Computed values

Q: What does TASK give for a regular Si-Si bond with added 2 H near the interface of nitrided SiO2 on Si(001) (1.2 Å into the Si from interface 1) (remark: one site in one model; a metastable level in HSE06; the same calculation in HSE06 missed its lab check)?
A: The Fermi energy relative to the Si VBM at which charge states +2 and +1 are equally stable is 0.35 eV.

Task: estimate the HSE06 result for an O vacancy near the interface of HfO$_2$/SiO$_2$ on the (001) surface of Si (4.5 Å into the amorphous HfO2 from interface 2, the first interface of SiO2 with HfO2, at a site bonded to 3 Hf) (remark: one site in one model; one charge is only metastable; the glass itself may hold the carrier; not converged with the cell's size; a lower structure may be missing; this method missed its lab check).
Answer: Fermi energy relative to the Si VBM at which charge states +2 and 0 are equally stable 1.40 eV, trap level depth E$_c$ − E$_t$ for the +2/0 transition, relative to E$_c$ of silicon -0.27 eV, trap energy E$_T$ − E$_V$ for the +2/0 transition, with respect to the a-SiO$_2$ valence band 4.90 eV, conduction band minimum of amorphous SiO$_2$ minus the (+2/0) charge transition level 2.57 eV, trap energy E$_T$ − E$_V$ for the +2/0 transition, with respect to the a-HfO$_2$ valence band 4.58 eV and conduction band minimum of amorphous HfO$_2$ minus the (+2/0) charge transition level 0.97 eV